DFT results

4H-silicon carbide, phosphorus substitutional on carbon, 4H, C(k) site, q = +1, defect concentration 1×10²⁰ cm⁻³, T = 300 K, RTA, free-carrier scattering neglected by PBEsol (partly with r2SCAN force constants) + T-matrix and Boltzmann transport (remark: the same calculation in r2SCAN missed its lab check on dopants that give free carriers; the defect's scattering is probably a little low) => phonon frequency at 50% thermal conductivity accumulation 3.7 THz, phonon MFP at 50% thermal conductivity accumulation 1100 nm